- Ag₂CdSnTe₂Se₂ (Fmm2, No. 42): r²SCAN+rVV10 calculated electronic band gap 0.00 eV
- BaMg₄Si₃ (P4/mmm, No. 123): DFT-r2SCAN theoretical density 2.90 g/cc, energy above the lowest-energy combination of other phases -11 meV/atom, cohesion energy 3.20 eV atom⁻¹, density of states at the Fermi energy 0.11 per eV per atom
- NaPd₃O₄ (Pm-3n, No. 223): DFT-r2SCAN theoretical density 7.42 g/cc, energy above the lowest-energy combination of other phases -56 meV/atom, cohesion energy 3.98 eV atom⁻¹, density of states at the Fermi energy 0.31 per eV per atom
- HgCd3S4 (I-42m): r²SCAN+rVV10 formation enthalpy -0.64 eV atom⁻¹
- Na₂Mo₂O₇ (P-1, No. 2): DFT-r2SCAN mean atomic volume 13.1 A^3/atom
- Cu4AuZn (C2/m): DFT-r2SCAN theoretical density 11.13 g/cc, energy above the lowest-energy combination of other phases 11 meV/atom, cohesion energy 3.47 eV atom⁻¹, density of states at the Fermi energy 0.27 per eV per atom
- V2O5 (Pnma): DFT-r2SCAN formation enthalpy -2.47 eV atom⁻¹ [measured: V2O5 (Pmmn): formation enthalpy -373 kcal/mol (298 K)]
- Re₃Se₄Cl (P-1, No. 2), selenium-site arsenic (As_Se): the study of a defect (r²SCAN+rVV10, against HSE06's band edges) energy of formation of the defect with the Fermi energy at the gap centre, in the growth limit that favours it 0.30 eV